Computed values

Task: estimate the r²SCAN+rVV10//rev-vdW-DF2 result for CH3CH2CH2CH3 adsorbed on the (110) facet of tetragonal-phase MoSi2 terminated by molybdenum and silicon (remark: the same calculation in rev-vdW-DF2 missed its lab check on binding energies).
Answer: harmonic ΔG_ads at 200 °C, 10 Pa 0.55 eV, harmonic ΔG_ads at 300 °C, 10 Pa 0.79 eV and harmonic ΔG_ads at 400 °C, 10 Pa 1.03 eV

Task: estimate the r²SCAN+rVV10//rev-vdW-DF2 result for CH3I on Si-terminated NbSi2(10-12) (remark: the same calculation in rev-vdW-DF2 missed its lab check on binding energies).
Answer: harmonic ΔG_ads at 200 °C, 10 Pa 0.40 eV, harmonic ΔG_ads at 300 °C, 10 Pa 0.62 eV and harmonic ΔG_ads at 400 °C, 10 Pa 0.84 eV

Task: estimate the r²SCAN+rVV10//rev-vdW-DF2 result for SiH4 adsorbed on Ni/Si-terminated NiSi(010) (axes b < a < c) (remark: the same calculation in rev-vdW-DF2 missed its lab check on binding energies; some starts fell apart, so it may be short-lived).
Answer: harmonic ΔG_ads at 200 °C, 10 Pa 0.16 eV, harmonic ΔG_ads at 300 °C, 10 Pa 0.39 eV and harmonic ΔG_ads at 400 °C, 10 Pa 0.63 eV

Q: What does r²SCAN+rVV10//rev-vdW-DF2 give for chd adsorbed on W(110) (chd: 1,3-cyclohexadiene) (remark: the same calculation in rev-vdW-DF2 missed its lab check on binding energies)?
A: The harmonic ΔG_ads at 200 °C, 10 Pa is -1.89 eV, the harmonic ΔG_ads at 300 °C, 10 Pa is -1.60 eV and the harmonic ΔG_ads at 400 °C, 10 Pa is -1.31 eV.

Q: What does r²SCAN+rVV10//rev-vdW-DF2 give for H2O adsorbed on an aluminum-terminated γ-TiAl(110) slab (remark: the same calculation in rev-vdW-DF2 missed its lab check on binding energies; the slab's lower magnetic state isn't used)?
A: The harmonic ΔG_ads at 200 °C, 10 Pa is 0.39 eV, the harmonic ΔG_ads at 300 °C, 10 Pa is 0.59 eV and the harmonic ΔG_ads at 400 °C, 10 Pa is 0.79 eV.

Q: What does r²SCAN+rVV10//rev-vdW-DF2 give for Ir(211) with adsorbed CH3C(CH2)OH (remark: the same calculation in rev-vdW-DF2 missed its lab check on binding energies)?
A: The harmonic ΔG_ads at 200 °C, 10 Pa is -1.10 eV, the harmonic ΔG_ads at 300 °C, 10 Pa is -0.83 eV and the harmonic ΔG_ads at 400 °C, 10 Pa is -0.55 eV.

Q: What does r²SCAN+rVV10//rev-vdW-DF2 give for Mo(321) with adsorbed MoOF3 (remark: the same calculation in rev-vdW-DF2 missed its lab check on binding energies)?
A: The harmonic ΔG_ads at 200 °C, 10 Pa is -4.29 eV, the harmonic ΔG_ads at 300 °C, 10 Pa is -3.97 eV and the harmonic ΔG_ads at 400 °C, 10 Pa is -3.66 eV.

Task: estimate the r²SCAN+rVV10//rev-vdW-DF2 result for SiH2Cl2 adsorbed on Cu(111) (remark: the same calculation in rev-vdW-DF2 missed its lab check on binding energies).
Answer: harmonic ΔG_ads at 200 °C, 10 Pa 0.32 eV, harmonic ΔG_ads at 300 °C, 10 Pa 0.57 eV and harmonic ΔG_ads at 400 °C, 10 Pa 0.81 eV

Task: estimate the r²SCAN+rVV10//rev-vdW-DF2 result for Al(CH3CH(CH2)CH3)2(acac) on Al/Rh-terminated RhAl(110) (acac: acetylacetonate) (remark: the same calculation in rev-vdW-DF2 missed its lab check on binding energies).
Answer: harmonic ΔG_ads at 200 °C, 10 Pa -0.48 eV, harmonic ΔG_ads at 300 °C, 10 Pa -0.12 eV and harmonic ΔG_ads at 400 °C, 10 Pa 0.24 eV

Task: estimate the optB88-vdW//rev-vdW-DF2 result for chd adsorbed on Ru/Si-terminated CsCl-type RuSi(110) (chd: 1,3-cyclohexadiene) (remark: the same calculation in rev-vdW-DF2 missed its lab check on binding energies).
Answer: harmonic ΔG_ads at 200 °C, 10 Pa -0.01 eV, harmonic ΔG_ads at 300 °C, 10 Pa 0.28 eV and harmonic ΔG_ads at 400 °C, 10 Pa 0.56 eV

Q: What does r²SCAN+rVV10//rev-vdW-DF2 give for SiH3OCH(CH2N(CH3)2)(CH3) adsorbed on Si-terminated NiSi2(111) (remark: the same calculation in rev-vdW-DF2 missed its lab check on binding energies; some starts fell apart, so it may be short-lived)?
A: The harmonic ΔG_ads at 200 °C, 10 Pa is 0.43 eV, the harmonic ΔG_ads at 300 °C, 10 Pa is 0.71 eV and the harmonic ΔG_ads at 400 °C, 10 Pa is 0.99 eV.

Q: What does rev-vdW-DF2 give for the Mo2N(001) slab (β phase, Mo/N termination) with HCN adsorbed (remark: this method missed its lab check on binding energies)?
A: The harmonic ΔG_ads at 200 °C, 10 Pa is -1.19 eV, the harmonic ΔG_ads at 300 °C, 10 Pa is -0.93 eV and the harmonic ΔG_ads at 400 °C, 10 Pa is -0.68 eV.

Q: What does optB88-vdW//rev-vdW-DF2 give for CH3 adsorbed on Si-terminated Mo5Si3(110) (remark: the same calculation in rev-vdW-DF2 missed its lab check on binding energies)?
A: The harmonic ΔG_ads at 200 °C, 10 Pa is -1.03 eV, the harmonic ΔG_ads at 300 °C, 10 Pa is -0.78 eV and the harmonic ΔG_ads at 400 °C, 10 Pa is -0.53 eV.

Task: estimate the rev-vdW-DF2 result for CH3Br/ε-TaN(10-11) (N-terminated surface) (remark: this method missed its lab check on binding energies).
Answer: harmonic ΔG_ads at 200 °C, 10 Pa -0.16 eV, harmonic ΔG_ads at 300 °C, 10 Pa 0.07 eV and harmonic ΔG_ads at 400 °C, 10 Pa 0.28 eV

Task: estimate the r²SCAN+rVV10//rev-vdW-DF2 result for Al(CH3)2I on Al-terminated Al3Ti(110) (remark: the same calculation in rev-vdW-DF2 missed its lab check on binding energies; an adsorbate has partly split; some starts fell apart, so it may be short-lived).
Answer: harmonic ΔG_ads at 200 °C, 10 Pa 0.00 eV, harmonic ΔG_ads at 300 °C, 10 Pa 0.28 eV and harmonic ΔG_ads at 400 °C, 10 Pa 0.55 eV

Q: What does optB88-vdW//rev-vdW-DF2 give for AlH2(CH2CHCH2) on the Al/Co-terminated (110) surface of CoAl (remark: the same calculation in rev-vdW-DF2 missed its lab check on binding energies; some starts fell apart, so it may be short-lived)?
A: The harmonic ΔG_ads at 200 °C, 10 Pa is -2.19 eV, the harmonic ΔG_ads at 300 °C, 10 Pa is -1.94 eV and the harmonic ΔG_ads at 400 °C, 10 Pa is -1.70 eV.